First-principles data

When an InSe(0001) (R3m)/Sr2SnS4(010) (Ama2) junction is calculated with r2SCAN+rVV10 with HSE06 band edges, the valence offset (film less substrate) is -0.11 eV and the conduction offset (film less substrate) is -2.57 eV.